crystal  symmetry  case  functional  remark  result
Sn₂Ge₃Si₇  No. 156  -  rVV10  doubtful  density of states N(E) averaged over approximately E_F ± 0.4 eV 0.099 states/eV per atom
Zn₂CdMgS₄  No. 156  (112̄0) face, film 7.8 angstroms in thickness  HSE06@PBE  -  theoretical E_g^dir 3.522 eV
Pb₃GeSn₂  No. 44  (010) face, film 13.9 angstroms in thickness  DFT-PBEsol  -  surface energy per unit area 0.52 J m⁻²
ScGe₂SbSe₅  No. 156  chlorine at the selenium position (ClSe) (next to 3 Sc), with 20% chlorine  DFT (LDA)  -  theoretical gap between the highest occupied and lowest unoccupied levels 0.000 eV
zinc blende cadmium(II) sulfide  -  -  PET-OMAD-S+D3(BJ) (machine-learned potential)  -  max. Γ phonon freq. (computed cell) 304.8 cm-1
GaIn₅As₆  No. 8  -  DFT-r2SCAN  -  formation energy -0.39 eV atom⁻¹
AlIn₂NSb₂  No. 156  -  DFT-PBEsol  -  lattice constant a 4.133 Å; length of lattice vector c 10.38 Å
hcp technetium  -  (0001) face, film 13.2 angstroms in thickness  DFT-PBE  -  average nearest-neighbor distance ⟨d_NN⟩ 2.606 Å; slab thickness d between the centres of the outermost atoms 10.87 Å; shortest interatomic distance d_min 2.588 Å
Ti₃CN₂  No. 12  neutral titanium vacancy defect (VTi) (site 1 of 4), periodic cell with 36 atoms  DFT-r2SCAN  -  density of states N(E) averaged over approximately E_F ± 0.4 eV 0.276 states/eV per atom
B2NP  R3m  (11-20) surface, 8.7 Å film  DFT-r2SCAN  -  theoretical band gap 0.49 eV
Ge4SSe2Te  Pm  neutral S-on-Se antisite (site 1 of 2), 32-atom cell, from the pure elements  optB86b-vdW  doubtful: it includes the strain energy of another functional's geometry  energy of formation -0.20 eV
In2Al2As3Sb  Pm  -  DFT-PBEsol  -  formation energy -0.22 eV atom⁻¹
KTiZr2O6  Amm2  -  DFT-PBEsol  doubtful  density of states N(E) averaged over approximately E_F ± 0.4 eV 0.377 states/eV per atom; spin polarisation near the Fermi level 65.55 %
Al₃ScY₂La₂O₁₂  No. 81  -  DFT-PBEsol  -  m_h* (harmonic average over directions) 1.078 m0
Mg2ZnS3  P-3m1  (11-20) surface, 7.3 Å film  HSE06@PBE  -  theoretical band gap 2.66 eV
tantalum monocarbide  -  (001) thin film, thickness of about 9 Å, with substitution of the outermost Ta by Nb  DFT-PBE  -  E_vac − E_F 3.30 eV